crystal; symmetry; method; result
NaScPuBr6; P-31c; r2SCAN+U; "⟨q_Bader⟩(Na) 0.89 e; ⟨q_Bader⟩(Sc) 1.82 e; ⟨q_Bader⟩(Pu) 1.69 e; ⟨q_Bader⟩(Br) -0.73 e"
Ti2Au3Zn3; R3m, No. 160; DFT (r2SCAN); "stiffness matrix element C11 218 GPa; stiffness matrix element C12 118 GPa; stiffness matrix element C13 90.2 GPa; stiffness matrix element C33 241 GPa; stiffness matrix element C44 26.0 GPa; stiffness matrix element C14 -32.8 GPa"
Sc2Nb3Si3; Amm2; DFT (r2SCAN); "avg. Bader vol. (Sc) 11.6 Å^3; avg. Bader vol. (Nb) 17.0 Å^3; avg. Bader vol. (Si) 21.4 Å^3"
Ba2InSbAs; P21/m; r2SCAN+rVV10; "magnitude of e²qQ/h at the Sb site 227 MHz; highest nuclear quadrupole resonance frequency of antimony 63.5 MHz; EFG tensor eigenvalue Vzz for As 16.5 ×10²¹ V/m²; asymmetry parameter of the electric field gradient at As 0.39; magnitude of e²qQ/h at the As site 124 MHz; highest nuclear quadrupole resonance frequency of arsenic 63.5 MHz"